Simulation summary

LDA gives the P21/c monoclinic phase of HfO2 with Ti dopants occupying 6.25% of cation sites (polar-phase (111) in-plane lattice, ε∥ = -2%, this phase in its lowest-energy epitaxial orientation, single quasirandom Hf30Ti2O64 supercell) (remark: not checked against measurements; the monoclinic phase is strongly distorted) a mean static permittivity (at fixed strain) of 22.5, a static permittivity normal to the film (at fixed strain, with its long axis at about 55° to the film's normal, its twofold axis at about 55° to the film's normal and the normal within its acute angle) of 21.2, a mean optical permittivity of 5.10, a lowest principal static permittivity (at fixed strain) of 15.4, a middle principal static permittivity (at fixed strain) of 20.9 and a highest principal static permittivity (at fixed strain) of 31.2.
transition-state theory on rev-vdW-DF2//r2SCAN+rVV10 gives bis(tert-butylimido)bis(dimethylamido)molybdenum adsorbed on a full inhibitor layer of bis(dimethylamino)dimethylsilane (bound by SiMe2(NMe2)2 + H* → SiC4H12N* + C2H7N; 2.1 per nm²), less one molecule per cell, on non-crystalline SiO2 with 4.1 surface OH groups per square nanometer (A = 1.45 nm², P = 10 Pa) (remark: not checked against measurements; one patch of a glass that a learned potential made; the reference layer relaxed to a lower form; the slab has a lower form; with estimated vibrations) a log10 of the equilibrium fractional coverage by the intact molecule, ignoring reactions (250 °C) of -8.8.
transition-state theory on RPBE//r2SCAN+rVV10 predicts that the etch step (*Si)3SiF + H2O(g) → (*Si)3Si(OH) + HF(g) (H2O replacing F) on fluorine-terminated silicon (111) with one Si-F bond per top-layer atom (in-plane cell area of 1.15 nm²) (remark: r2SCAN+rVV10 missed its lab check on barriers) has a log10 of the rate of crossing the barrier in s⁻¹ (from the gas at 1 Torr, per free site, 25 °C) of -17.8, a log10 of the rate of crossing the barrier in s⁻¹ (from the gas at 1 Torr, per free site, 250 °C) of -9.3 and a log10 of the rate of crossing the barrier in s⁻¹ (from the gas at 1 Torr, per free site, 600 °C) of -4.7.
DD-PBE0 on HSE06 geometries predicts that the Ga(i) defect in gallium nitride (charge +2, spin 1/2, about C3v symmetry, nucleus: Ga with 3 N at 1.94 to 1.95 Å and 6 Ga at 2.43 to 2.51 Å, part of the defect and with the most spin) (remark: the isotropic part lacks core polarization) has an isotropic ⁶⁹Ga hyperfine coupling a of 3888 MHz and an axial ⁶⁹Ga hyperfine coupling b (A∥ = a + 2b) of 74.3 MHz.
LAK on r2SCAN geometries gives an O atom (bonded to 1 In, 1 Ga and 2 Zn; 2.56 Å from the defect) at interstitial H (charge -1; as H on metal; nearest metals Ga at 1.6 Å, Ga at 2.0 Å, Zn at 2.6 Å, Zn at 3.1 Å and In at 3.3 Å) in amorphous In-Ga-Zn oxide (In:Ga:Zn = 2:1:3) (remark: such values missed their lab check; a learned potential made the glass; usually not the lowest form at this charge) a quadrupole coupling C_Q of ¹⁷O of -2.99 MHz.
HISS predicts that the Sr(Hf) defect in m-hafnia (N↑ − N↓ equivalent to 0 μB at q = 0 and 1 μB at q = -1, higher-lying local minimum at q = 0) (remark: one charge is never the lowest (negative U); the host also self-traps holes; from an extrapolated curve; such barriers missed their lab check, and real ones can be far lower) has a Marcus capture barrier (hole capture at charge -1) of 0.30 eV.
ωB97M-V//ωB97X-D3(BJ) gives a ligand-transfer intermediate in the gas-phase reaction Nb(CH3O)5 + BH3 → NbH(CH3O)4 + BH2OCH3 (spin multiplicity 1, containing both the breaking and the forming bonds) (remark: not checked against measurements) an enthalpy at 298 K relative to the separated reactants of -139.2 kJ/mol.
RPBE//r2SCAN+rVV10 predicts that the reaction SiH2Cl2(g) → SiH2Cl* + Cl* (dissociative adsorption) at two neighbouring atoms of a step's edge (bare Si and bare Si) on 4H-SiC(000-1) with bilayer-height steps and H termination away from the reaction site (surface supercell of 2.62 nm²) (remark: not checked against measurements; a structure isn't fully relaxed; its electronic state is in doubt) has a reaction energy (from the separated reactants to the product) of -2.11 eV.
transition-state theory on CCSD(T)//PBE0-D3(BJ) with Lindemann falloff gives the gas-phase reaction SiCl3OC(CH3)(CHC(CH3)(O)) → CH3CCC(CH3)O + SiCl3OH (remark: the same calculation in ωB97M-V missed its lab check on main-group rates) a log10 of the rate constant in s⁻¹ (300 °C, in 100 Pa of N2) of -13.1.
HSE06+rVV10 on r2SCAN+rVV10 geometries predicts that single Al atom on freestanding pristine monolayer InSe (remark: not checked against measurements) has a barrier to pass through the sheet from where it lands of 0.68 eV.
r2SCAN gives H at an interstitial site in low-density amorphous InGaZnO4, ρ = 4.75 g cm⁻³ (hydroxyl form, q = -1, O bound to Ga/In at 1.82/2.24 Å, next-closest O to H 1.58 Å away) (remark: a learned potential made the glass; this method's wavenumbers just missed their lab check) a harmonic O-H stretch wavenumber of 2837 cm-1, a O-H bond length of 1.006 Å and a Bader charge of H of 0.62 e.
r2SCAN+rVV10 gives tetragonal (P42/nmc) ZrO2 with Y on 6.25% of the cation sites and compensating vacancies on 1.56% of the O sites (clamped to the polar phase's (111) plane at -2% biaxial strain, in its own lowest orientation, one quasi-random Zr30Y2O63 cell) (remark: not checked against measurements) a computed band gap (counting any defect levels) of 4.5 eV.
r2SCAN gives Zn substituting for Al at the Σ5 (310)[001] symmetric tilt grain boundary in RuAl with the CsCl structure (on an Al site at a distance of 2.6 Å from the grain boundary plane, 1 solute atom per 0.84 nm² of boundary) (remark: not checked against measurements) a segregation energy from a substitutional site in bulk RuAl (negative if bound) of -0.09 eV.
HSE06 on r2SCAN+rVV10 geometries predicts that Lu-substituted AlN in the layered hexagonal phase, kept flat, with Lu at 8.33% cation-site occupancy (zero stress, one Al44Lu4N48 special quasirandom structure (SQS)) (remark: not checked against measurements) has a highest filled level relative to the wurtzite phase's (aligned at the anions) of 1.18 eV and a lowest empty level relative to the wurtzite phase's (aligned at the anions) of 0.22 eV.
ωB97X-D3(BJ) gives gaseous Al(SH)2⁻ (singlet, anion of: bis(sulfanyl)aluminium) a Al-S distance (center to ligand) of 2.323 Å and a S-Al-S angle of 92 degrees.
RPBE//rev-vdW-DF2 gives zirconium trichloride [P63/mcm, No. 193] (remark: has imaginary modes; open d shells are described poorly without a U; only collinear orders in a small cell were searched) a net magnetic moment per formula unit of 0.16 μB and a largest atomic moment of 0.13 μB.
ωB97X-D3(BJ) gives the gas-phase oxidative addition of HCl to Pt(CH3)2(CO)2 to form PtH(CH3)2Cl(CO)2 (remark: the path may end in a higher isomer of the product) a Hirshfeld charge on the Pt in the product of 0.42 e.
rev-vdW-DF2//r2SCAN+rVV10 predicts that bis(ethylcyclopentadienyl)ruthenium adsorbed on a full inhibitor layer of butanal (bound by butanal → C4H7O* + ½ H2; 3.8 per nm²), less one molecule per cell, on clean (0001) facet of Ru (supercell area of 1.57 nm²) (remark: not checked against measurements; the inhibitors move aside, over an unknown barrier) has a molecular adsorption energy (negative if bound) of -0.82 eV.
r2SCAN with HSE06 band edges gives interstitial Ar in ZrSiO4 [I41/amd] (with the pure elements as reservoirs) (remark: a lower state may be missing; not checked against measurements) a formation energy with Fermi level in mid gap of 7.51 eV and a most stable charge with Fermi level in mid gap of 0.00 e.
LAK on r2SCAN geometries gives an O atom (bonded to 4 In; 3.62 Å from the defect) at interstitial H (charge +1; as a hydroxyl; nearest metals In at 2.7 Å, In at 2.7 Å, In at 2.8 Å, In at 3.1 Å and In at 3.3 Å) in In2O3 in the amorphous phase (remark: such values missed their lab check; a learned potential made the glass; includes a lasting rearrangement of the glass) a quadrupole coupling C_Q of ¹⁷O of -2.15 MHz.
transition-state theory on ωB97M-V//PBE0-D3(BJ) gives the gas-phase reaction InMe2(OtBu) → InMe2(OH) + Me2C=CH2 (remark: not checked against measurements) a log10 of the high-pressure rate constant in s⁻¹ (200 °C) of -14.0, a log10 of the high-pressure rate constant in s⁻¹ (300 °C) of -9.1 and a log10 of the high-pressure rate constant in s⁻¹ (400 °C) of -5.7.
r2SCAN predicts that an In atom (bonded to 6 O; 3.07 Å from the defect) at an O vacancy (charge +2; the missing O was bonded to 4 In; nearest metals In at 2.4 Å, In at 2.5 Å, In at 2.6 Å, In at 3.1 Å and In at 3.2 Å) in amorphous In-Ga-O with In:Ga = 3:1 (remark: such values missed their lab check, which had only other elements; a learned potential made the glass; includes a lasting rearrangement of the glass) has a quadrupole coupling C_Q of ¹¹⁵In of 322 MHz and a field-gradient asymmetry η of 0.49.
scalar-relativistic r2SCAN predicts that a neutral Li atom interacting with a neutral Hf atom in vacuum (lowest of the calculated electronic states) has an energy of the next electron configuration found above the lowest (0.25 Å apart) of 0.73 eV, an energy of the next electron configuration found above the lowest (0.3 Å apart) of 0.39 eV, an energy of the next electron configuration found above the lowest (0.35 Å apart) of 0.02 eV, an energy of the next electron configuration found above the lowest (0.4 Å apart) of 0.33 eV, an energy of the next electron configuration found above the lowest (0.45 Å apart) of 0.10 eV and an energy of the next electron configuration found above the lowest (0.5 Å apart) of 0.14 eV.
r2SCAN+rVV10 gives a freestanding (101)-oriented rutile TiO2 (P42/mnm) film 6 cation layers thick (2 by 1 cell, each surface having taken up 2 NH3 for every 50 Å²) (remark: not checked against measurements) a spacing between cation layers 1 and 2 (counted from the surface, mean of both faces) of 2.373 Å, a spacing between cation layers 2 and 3 (counted from the surface, mean of both faces) of 2.553 Å and a spacing between cation layers 3 and 4 (counted from the surface, mean of both faces) of 2.432 Å.